Q: What does HISS+SOC give for monoclinic La₄IrRh₃Au₂ in Cm, no. 8 (+1.5% axial strain in the [100] direction)?
A: The average DOS within approximately ±0.2 eV of the Fermi level is 0.463 states/eV per atom.

Task: estimate the MVS result for rhombohedral Ta₂Fe₃Co in R3̄m, no. 166 (parallel magnetic moments).
Answer: average DOS within approximately ±0.2 eV of the Fermi level 1.074 states/eV per atom, spin polarization near the Fermi level 10.35 % and highest spin magnetic moment among all atomic sites 2.397 μB

When V2O3 (R-3c) at ambient pressure is measured, the ordered moment is 1.2 μB (for V).
Task: estimate the SCAN+rVV10 result for corundum-type vanadium trioxide in R3̄c, no. 167 (6 GPa).
Answer: average DOS within approximately ±0.2 eV of the Fermi level 0.465 states/eV per atom, spin polarization near the Fermi level 100 % and highest spin magnetic moment among all atomic sites 1.883 μB

Task: estimate the rSCAN result for tetragonal Ru₂CuAl in P4/mmm, no. 123.
Answer: average DOS within approximately ±0.2 eV of the Fermi level 0.787 states/eV per atom

Q: What does LDA give for cubic CuNb in Pm3̄m, no. 221?
A: The average DOS within approximately ±0.2 eV of the Fermi level is 0.656 states/eV per atom and the average band velocity magnitude at E_F is 4.313 10⁵ m/s.

Q: What does WC give for YbAg2P2 in P-3m1 (on the lattice of YbZn2P2)?
A: The average DOS within approximately ±0.2 eV of the Fermi level is 0.843 states/eV per atom.

Task: estimate the r2SCAN result for orthorhombic Ca₃LaTe₄ in Cmmm, no. 65.
Answer: average DOS within approximately ±0.2 eV of the Fermi level 0.311 states/eV per atom

Task: estimate the PBEsol result for orthorhombic CrIr₃Ru₂ in Amm2, no. 38 (-1.5% axial strain in the [010] direction).
Answer: average DOS within approximately ±0.2 eV of the Fermi level 0.748 states/eV per atom, total energy per atom referenced to zero strain 5.996 meV per atom and applied uniaxial stress (σ > 0 for tension) -9.504 GPa

Q: What does r2SCAN give for tetragonal U₂Pt₂Sn in P4/mbm, no. 127 (under +4.5% shear between [100] and [001])?
A: The average DOS within approximately ±0.2 eV of the Fermi level is 1.029 states/eV per atom, the spin polarization near the Fermi level is 47.10 % and the highest spin magnetic moment among all atomic sites is 2.324 μB.

Q: What does PBEsol give for cubic LiInGe in F4̄3m, no. 216 (at the lattice parameters of LiInSn)?
A: The average DOS within approximately ±0.2 eV of the Fermi level is 0.099 states/eV per atom, the G_H is 24.09 GPa, the Young's modulus E in the Hill approximation is 51.17 GPa, the elastic constant C11 is 51.06 GPa, the elastic constant C12 is 3.69 GPa and the elastic constant C44 is 24.36 GPa.

Task: estimate the r2SCAN result for tetragonal HfTiMoPd in P4mm, no. 99 (biaxial ε_∥ = +1.2%, (001) plane).
Answer: average DOS within approximately ±0.2 eV of the Fermi level 0.653 states/eV per atom, average band velocity magnitude at E_F 3.930 10⁵ m/s, total energy per atom referenced to zero strain 4.644 meV per atom and mean in-plane normal stress in the tension-positive convention 3.762 GPa

Task: estimate the HSE12 result for hexagonal URhIn in P6̄2m, no. 189 (biaxial ε_∥ = +1.5%, (0001) plane).
Answer: average DOS within approximately ±0.2 eV of the Fermi level 0.506 states/eV per atom, spin polarization near the Fermi level 0.08 % and highest spin magnetic moment among all atomic sites 2.062 μB

Q: What does PBEsol+D3(BJ) give for tetragonal Ca₂MgAg₄Ga₃ in P4̄m2, no. 115?
A: The average DOS within approximately ±0.2 eV of the Fermi level is 0.470 states/eV per atom.

Q: What does BEEF-vdW give for hexagonal FeNi₇ in P6̄m2, no. 187?
A: The average DOS within approximately ±0.2 eV of the Fermi level is 1.419 states/eV per atom, the spin polarization near the Fermi level is -77.24 % and the highest spin magnetic moment among all atomic sites is 2.795 μB.

Task: estimate the rSCAN result for trigonal Ta₂Cr₃C₂N₃ in P3m1, no. 156 (biaxial ε_∥ = -0.75%, (0001) plane).
Answer: average DOS within approximately ±0.2 eV of the Fermi level 0.234 states/eV per atom

Q: What does r2SCAN+rVV10 give for Pd2NiSb4 in R-3m?
A: The average DOS within approximately ±0.2 eV of the Fermi level is 0.492 states/eV per atom.